* Mo((CH3)3CN)2(N(CH3)2)2 adsorbed on Mo(110) precovered with 14.3 Si per nm², 1.75 nm² cell: rev-vdW-DF2 (remark: an adsorbed state may be short-lived) nearest-neighbour Mo_ads–Si_surf distance 2.81 Å, nearest-neighbour N_ads–Si_surf distance 1.92 Å, C-C bond length of the adsorbed species 1.54 Å, d<sub>max</sub>(Mo-N) within the adsorbate 2.32 Å, d<sub>max</sub>(C-N) within the adsorbate 1.49 Å
* WC (tungsten carbide) (P-6m2, hexagonal), Si-for-C substitution (Si<sub>C</sub>), rich limits set by the pure elements or spontaneous vacancies, ignoring other compounds: r²SCAN (remark: not checked against measurements) heat of solution of bulk silicon at the W-rich limit 3.20 eV, heat of solution of bulk silicon at the C-rich limit 3.66 eV
* gas-phase reaction e + ReO<sub>3</sub>Cl → ReO<sub>3</sub> + Cl⁺ + 2e: r2SCAN-D4//ωB97X-D3(BJ) (remark: not checked against measurements) thermodynamic energy threshold E<sub>thr</sub> at 0 K 17.42 eV
* the second intermediate in the aqueous cleavage of the Ga-O bond of Ga(OH)2(H2O)-OGa(OH)2(H2O) (a cluster model of Ga2O3) by H2O2 (keeping its O-O bond), 3 further explicit waters, etchant at 1 mol/L, a path on which the metal first binds the new group; at this point: with the bond whole and a new group other than water on the metal: B3LYP-D4/C-PCM interatomic distance r(Ga-O) for the bond to the departing group 1.909 Å
* beta-silicon nitride, native N interstitial (N<sub>i</sub>), net spin 1 μB at charge -2 and 0 μB at charge -3, in a metastable form at charge -3: HSE (remark: one charge is never the lowest (negative U)) (-3/-2) level relative to the valence band maximum 3.99 eV, (-3/-2) level's depth below the conduction band minimum 1.78 eV
* H adsorbed on clean Al(111), coverage 1.2 nm⁻², reaction 1/2 H2(g) → H(surface), 0.83 nm² cell: rev-vdW-DF2//r2SCAN+rVV10 (remark: r2SCAN+rVV10 missed its lab check) average reaction energy from zero to this coverage 0.24 eV
* amorphous SiO2 with 4.1 Si-CH3 per nm², reacted acetone (turned into C4H9O (with CH3 from the slab, on Si)), coverage 0.69 per nm²: r2SCAN on r2SCAN+rVV10 geometries (remark: one small patch, and a learned potential made the glass; other products may be lower) E<sub>vac</sub>(with adsorbate) − E<sub>vac</sub>(without adsorbate) -0.21 eV
* isolated system of one neutral nitrogen atom and one neutral antimony atom, lowest electronic state found, relative to the separate atoms: scalar-relativistic LDA (remark: not checked against measurements) E<sub>int</sub> at R = 0.15 Å 11621.4 eV, E<sub>int</sub> at R = 0.2 Å 6741.2 eV, E<sub>int</sub> at R = 0.25 Å 4174.9 eV, E<sub>int</sub> at R = 0.3 Å 2737.5 eV, E<sub>int</sub> at R = 0.35 Å 1895.0 eV, E<sub>int</sub> at R = 0.4 Å 1368.0 eV
* gaseous AsCl2(NEtMe), name: dichloro(ethylmethylamino)arsine: binary-encounter-Bethe (BEB) theory on Hartree-Fock orbitals with an ωB97M-V threshold (remark: not checked against measurements) electron-impact ionisation rate coefficient for Maxwellian electrons at kT = 2 eV 4.2e-16 m³/s, electron-impact ionisation rate coefficient for Maxwellian electrons at kT = 3 eV 3.5e-15 m³/s, electron-impact ionisation rate coefficient for Maxwellian electrons at kT = 5 eV 2.4e-14 m³/s, electron-impact ionisation rate coefficient for Maxwellian electrons at kT = 10 eV 1.3e-13 m³/s
* Ir (iridium) (Fm-3m, cubic), exchange of a solute Re atom with a neighboring Ir vacancy, 2.72 Å jump with fractional vector 0, 0.5, 0.5: RPBE (remark: not checked against measurements; not relaxed in its magnetic state) activation barrier for the jump 3.18 eV
* isolated system of one neutral carbon atom and one neutral indium atom, lowest electronic state found, relative to the separate atoms: scalar-relativistic r2SCAN (remark: not checked against measurements) E<sub>int</sub> at R = 1.6 Å 1.041 eV, E<sub>int</sub> at R = 1.8 Å -1.757 eV, E<sub>int</sub> at R = 2 Å -2.853 eV
* clean amorphous InGaZnO<sub>4</sub>, C atom (bonded to 2 F and C, and to O of the surface; one of 2 alike) of intact adsorbed hexafluorobutadiene, coverage 0.86 per nm²: HSE06 ΔSCF on r2SCAN+rVV10 geometries (remark: its lab check passed, but had no case like this; one small patch, and a learned potential made the glass; a bond of the surface opens) C 1s core-electron binding energy (CEBE) from the adsorbate-free substrate's vacuum level on a scale anchored to one measured line 296.50 eV